r2SCAN+rVV10 run on polar o-phase (Pca21) Hf0.5Zr0.5O2(001) with RuAl(110) top and bottom contacts shorted together, 8 cation planes thick, ordered alloy, CsCl-type RuAl strained to fit the film, abrupt single-domain model, polarization counted from cubic fluorite, polarized from bottom to top, with one O moved from the film's outermost layer into the electrode at the top interface, one per 79 Å², neutral cell (remark: not checked against measurements) finished: distance from the moved O to the nearest O (after relaxation) = 2.76 Å, distance from the moved O to the nearest Al (after relaxation) = 1.81 Å